orthorhombic BaCu2Zn5 in Immm by r2SCAN -> width of hyperbolic range 0.00 eV, mean interband ε2 from 800 to 2500 nm 49